## O6 Pt2 Sn1, neutral Pt vacancy (V_Pt) in a sheet, 27-atom supercell, elemental reference states
PBEsol results
defect formation energy: 4.35 eV

## Si5 Sn1 (Cmc2_1), neutral Sn vacancy (V_Sn), 36-atom supercell, Si-rich conditions
PET-OMat-S (machine-learned potential) results
defect formation energy: 3.47 eV